Calculated properties

1. BaGa2H (barium gallium hydride) (P3m1): r2SCAN meta-GGA density 5.35 g/cm3, decomposition energy (negative if stable) 77 meV/atom, cohesive energy 3.00 eV atom⁻¹, N(EF) 0.08 per eV per atom